Formula	System	Method	Remark	Overall barrier (largest rise from any state to a later one, desorption included) [eV]
hydroxylated α-cristobalite SiO₂(101) with 4.9 single silanols per nm²	reaction O-H* + SiMe3(NC4H8) → O-SiMe3* + pyrrolidine (first ligand exchange), 1.63 nm² cell	ωB97M-V//r2SCAN+rVV10	r2SCAN+rVV10 missed its lab check on barriers; a higher saddle may lie on the way; a lower path may exist; includes a rearrangement after desorption	0.41
Si(100)-(2×1), with one H on each dimer atom	reaction Si-H* + CoCp2 → Si-Co(C5H5)* + CpH (ligand exchange on a hydrogen-ended surface), 1.18 nm² cell	RPBE//r2SCAN+rVV10	not checked against measurements; a spin crossing wasn't calculated; its electronic state is in doubt	1.79
bare amorphous HfO2	etch step *OH + *OH → *O + H2O(g) (H2O forming from OH and a neighbouring OH; once the site has reacted with 2 HF), 1.19 nm² cell	HSE06-D3(BJ)//r2SCAN+rVV10	not checked against measurements; a better way to the gas may need less; one patch of a glass that a learned potential made; the initial surface may have a lower form	2.09
Ir(111) with 3.9 Br per nm² on its terrace	etch step *IrBr2 + *Br → IrBr3(g) (the Ir is an adatom, and takes Br from the terrace), 1.02 nm² cell	r2SCAN+rVV10	not checked against measurements; a higher saddle may lie on the way; the open-shell product is less sure; the saddle may be that of another motion	4.97